DFT results

r2SCAN+rVV10 gives GeSb₄S₇ (P3̄m1) (-0.75% biaxial strain in the (0001) plane) a strain normal to the (0001) plane of 0.719 %.